Simulation summary

Formula	Space group	Functional	Formation energy per sodium atom in the random phase approximation [eV]
hexagonal trisodium bismuthide	#194	derived from the RPA on formation and cohesion (on PBEsol's orbitals)	-0.65
ordered K0.5Na2.5Bi	#166	derived from the RPA on formation and cohesion (on PBEsol's orbitals)	-0.77